When InAl$_{3}$N$_{2}$As$_{2}$ in P3m1, no. 156 is calculated with DFT-PBEsol, the computed band gap E$_{g}$ is 0.00 eV.
We ran DFT-r2SCAN on a (100)-oriented surface of zirconium copper silicide ZrCu$_{2}$Si$_{2}$ in I4/mmm, no. 139 (5.6 Å thin film) and found that its computed band gap E$_{g}$ is 0.00 eV.
When a (100)-oriented surface of intermetallic Hf$_{2}$Co$_{2}$Au in P4/mbm, no. 127 (10.4 Å thin film) is calculated with DFT-HSE06, the computed band gap E$_{g}$ is 0.00 eV.
When the (110) surface of Rh2NiGe in Fm-3m (4.2 Å film) is calculated with HISS, the computed band gap E$_{g}$ is 0.00 eV.
When the (100) surface of TlPbBr3 in Cmcm (8.7 Å film) is calculated with HISS+SOC, the computed band gap E$_{g}$ is 3.32 eV.
When intermetallic SrMgAgSn$_{2}$ in I$\bar{4}$m2, no. 119 is calculated with DFT-HSE06, the computed band gap E$_{g}$ is 0.00 eV.
When the (100) surface of BaCoSi2 in Pmmn (7.7 Å film) is calculated with DFT-HSE06, the computed band gap E$_{g}$ is 0.00 eV.
When intermetallic Rh$_{2}$Cu$_{2}$Zn$_{3}$ in R$\bar{3}$m, no. 166 is calculated with r2SCAN+SOC, the computed band gap E$_{g}$ is 0.00 eV.
We ran TM on a (110)-oriented surface of Sn$_{2}$SiGe$_{2}$ in C2/m, no. 12 (9.7 Å thin film) and found that its computed band gap E$_{g}$ is 0.00 eV.
We ran DFT-HSE06 on the (010) surface of La6NO5 in C2/m (10.9 Å film) and found that its computed band gap E$_{g}$ is 0.00 eV.
We ran DFT-r2SCAN on the barium silver bismuth selenide BaAgBiSe$_{3}$ in P2$_{1}$/m, no. 11 and found that its computed band gap E$_{g}$ is 1.14 eV.
When WTi$_{2}$SiC$_{4}$ in Pm, no. 6 is calculated with DFT-HSE06, the computed band gap E$_{g}$ is 0.00 eV.
We ran DFT-PBEsol on intermetallic Ba$_{2}$ZnAl$_{2}$ in Immm, no. 71 and found that its computed band gap E$_{g}$ is 0.00 eV.
We ran WC on the (010) surface of LaCoAl in C2/m (6.6 Å film) and found that its computed band gap E$_{g}$ is 0.00 eV.
We ran MS-B86bl on a (100)-oriented surface of scandium indium nitride Sc$_{2}$InN$_{3}$ in P4/nmm, no. 129 (8.0 Å thin film) and found that its computed band gap E$_{g}$ is 0.00 eV.
When a (10$\bar{1}$1) surface slab of intermetallic AgCu$_{2}$Sn$_{4}$ (around 7 Å in thickness, indices relative to the ordered structure's axes, outermost Sn exchanged for In) is calculated with DFT-HSE06, the computed band gap E$_{g}$ is 0.00 eV.